DFT results

Compound, Space group, Functional, Remark, Result
Nb3Mn, Immm, r²SCAN, -, manganese electric field gradient (V_zz) 1.81 ×10²¹ V/m²; electric field gradient asymmetry η at the manganese nucleus 0.35; Mn quadrupolar coupling constant C_Q (absolute value) 14.4 MHz; highest nuclear quadrupole resonance frequency of manganese 4.23 MHz
Ba2CuAgAu6, C2/m, r²SCAN, -, formation energy from the elements -0.45 eV per atom
La2C2Cl, C2/c, r²SCAN, -, La 5d orbital occupancy per atom 1.9; mean energy of the filled lanthanum 5d states measured from the Fermi level -3.04 eV; La 4f orbital occupancy per atom 0.2; mean energy of the filled lanthanum 4f states measured from the Fermi level -2.31 eV; C 2p orbital occupancy per atom 3.0; mean energy of the filled carbon 2p states measured from the Fermi level -3.88 eV
LaPdBi, F-43m, r²SCAN+rVV10, -, bulk modulus B 80 GPa
CaEuH2Br2, P4mm, r²SCAN shifted to the HSE06 gap, -, ordinary index n_o at 589 nm (E ⊥ c) 2.03; refractive index along the c axis at 589 nm 1.98
Ag2ZrTi2S6, P-31m, r²SCAN, -, Ag 4d orbital occupancy per atom 9.8; mean energy of the filled silver 4d states measured from the Fermi level -4.33 eV; Zr 4d orbital occupancy per atom 2.7; Ti 3d orbital occupancy per atom 2.7; mean energy of the filled titanium 3d states measured from the Fermi level -3.03 eV; S 3p orbital occupancy per atom 4.7
KCuRuF6, C2, r²SCAN, -, magnetic moment 0.22 μB/atom
TiCuAl2, P4/mmm, r²SCAN, -, imaginary part of the interband dielectric function at 3 eV 16; imaginary part of the interband dielectric function at 5 eV 12
TiNbO4, P2_1/c, r²SCAN+U, -, magnetic moment 0.00 μB/atom
Ag2AuTe3, Immm, r²SCAN, -, imaginary part of the interband dielectric function at 0.5 eV 119; imaginary part of the interband dielectric function at 0.75 eV 46; imaginary part of the interband dielectric function at 1 eV 21; imaginary part of the interband dielectric function at 1.25 eV 10; imaginary part of the interband dielectric function at 1.5 eV 4.7; imaginary part of the interband dielectric function at 2 eV 2.6
HfCu2Al5, I4/mmm, r²SCAN, -, PDOS(E_F) of hafnium 5d orbitals per eV per atom of Hf 0.48; PDOS(E_F) of copper 3d orbitals per eV per atom of Cu 0.052; PDOS(E_F) of aluminum 3p orbitals per eV per atom of Al 0.17
BaLaGe2, Cmcm, r²SCAN, -, Fermi-level density of states 0.25 per eV per atom
Na2In2Se3S, C2, r²SCAN+rVV10, -, "hole effective mass at 11° from the a* axis 0.44 m₀; m* of holes at 11° from the c-axis 1.3 m₀; b-axis hole mass m_h,b 1.3 m₀"
Lu2GeI2, R-3m, r²SCAN+rVV10, -, "basal-plane hole effective mass 0.52 m₀; c-axis hole mass m_h,c 9.2 m₀"
Y6AgGe2S14, P1, r²SCAN, -, silver electric field gradient (V_zz) -5.78 ×10²¹ V/m²; electric field gradient asymmetry η at the silver nucleus 0.32
FeIn2PuO8, Cmmm, r²SCAN+U, -, electron effective mass along the c axis 1.9 m₀; electron m* (∥ a) 4.4 m₀; effective mass of electrons along the crystallographic b axis 6.0 m₀
Ga4BiAs3, P-43m, r²SCAN+rVV10, -, solar absorptance of an opaque sample 61 %; daylight transmission at 10 nm thickness 35 %; average imaginary part of the interband relative permittivity (800–2500 nm) 2.5
Y2Mn12GaGe11, P6mm, r²SCAN, -, ω_p 2.18 eV; Fermi velocity v_F (rms) 2.91 ×10⁵ m/s; figure of merit ρ_0λ 31.8 ×10⁻¹⁶ Ω m²; min. plasma freq. 1.25 eV; maximum plasma frequency 2.52 eV; ρ × λ (best axis) 24.0 ×10⁻¹⁶ Ω m²
Ti5VZn4, P4/mmm, r²SCAN, -, Bader volume averaged over Ti sites 12.3 Å³; Bader volume averaged over V sites 18.2 Å³; Bader volume averaged over Zn sites 18.6 Å³
LiUIBr4, C2/m, r²SCAN+U, -, separation of the two highest valence bands in the VBM spin channel 0.00 eV
CsCdHSe2, Cmme, HSE06, -, calculated smallest direct gap 3.02 eV; calculated band gap with SOC 2.91 eV
PdPtTe4, P2/m, r²SCAN+rVV10, -, imaginary part of the interband dielectric function at 0.5 eV 85; imaginary part of the interband dielectric function at 0.75 eV 51; imaginary part of the interband dielectric function at 1 eV 43; imaginary part of the interband dielectric function at 1.25 eV 38; imaginary part of the interband dielectric function at 1.5 eV 36; imaginary part of the interband dielectric function at 2 eV 26
Ba2HOAt, C2/m, r²SCAN+rVV10, -, energy spacing of the two uppermost valence bands 0.12 eV
CaPdAg2, Cmcm, r²SCAN, -, CIE L* 78; CIELAB a* 3; b* (CIELAB color) 10; C* value in CIELAB color space 10
K2NaPaO4, P2/m, r²SCAN, -, minimum Pa–O interatomic distance 2.05 Å; minimum Na–O interatomic distance 2.41 Å; minimum K–O interatomic distance 2.65 Å
Rb2PbNpBr8, P2/m, r²SCAN+U, -, rubidium electric field gradient (V_zz) -3.49 ×10²¹ V/m²; electric field gradient asymmetry η at the rubidium nucleus 0.45; Rb quadrupolar coupling constant C_Q (absolute value) 11.3 MHz; highest nuclear quadrupole resonance frequency of rubidium 5.83 MHz; lead electric field gradient (V_zz) -36.7 ×10²¹ V/m²; electric field gradient asymmetry η at the lead nucleus 0.26
barium tetragermanate-type BaSi4O9, P321, r²SCAN, -, Bader volume averaged over Ba sites 24.6 Å³; Bader volume averaged over Si sites 2.7 Å³; Bader volume averaged over O sites 14.3 Å³
rubidium hydrogen sulfate, Pc, r²SCAN shifted to the HSE06 gap, -, energy at which direct absorption first reaches 1 per micrometre 8.70 eV; calculated excess of the optical onset over the energy gap 1.33 eV; energy at which direct absorption first reaches 10 per micrometre 9.56 eV; α_direct at λ = 589 nm 0.00 per μm; maximum theoretical PV efficiency for a 0.5-micrometer-thick absorber (direct absorption only) 0.0 %
SrLa3Cu4O10, Pm, r²SCAN, "metallic, and in good metals electrons carry most of the heat", B/G ratio 2.05; longitudinal elastic wave velocity (v_l) 5.68 km/s; S-wave velocity V_S 3.09 km/s; Debye-averaged speed of sound 3.45 km/s; Debye temperature T_D 444 K; minimum lattice contribution to the thermal conductivity 1.2 W/mK
C10H14Cl6N4Sn, P-1, r²SCAN+rVV10, -, formation energy from the elements -0.41 eV per atom
YCo4Si, P-6m2, r²SCAN, -, spectral width of the hyperbolic regime 0.00 eV; average imaginary part of the interband relative permittivity (800–2500 nm) 43
chromium carbodiimide, R-3c, r²SCAN, -, Bader volume averaged over Cr sites 8.2 Å³; Bader volume averaged over C sites 5.9 Å³; Bader volume averaged over N sites 14.6 Å³